Simulation summary

CaGeO₃ perovskite [Pnma, no. 62], (100) biaxial strain, ε = -2.25% by r2SCAN meta-GGA => largest Ca–ligand distance in the first coordination shell 2.545 Å, strain perpendicular to the (100) plane 1.682 %